{"formula": "CsK5S6", "sg": "Amm2", "xc": "PET-OMAD-S (machine-learned potential)", "ΔH_f [eV/atom]": -0.97}
{"formula": "LaAuGe", "case": "(11-20)-oriented film, about 9 Å thick (on the ordered crystal's own axes), with Cu for the outermost Au", "xc": "DFT-HSE06", "work function [eV]": 3.37}
{"formula": "P4N3Cl11", "sg": "R3", "case": "C on the N site (CN), 1 in 6", "xc": "r2SCAN+rVV10", "remark": "doubtful: it includes the strain energy of another functional's geometry", "ΔE_sub [eV]": 3.63}
{"formula": "ZrCuGa", "sg": "Pnma", "case": "(010) facet, 8.3 Å film", "xc": "DFT (LDA)", "DOS within ~0.2 eV of E_F [states/eV per atom]": 0.901}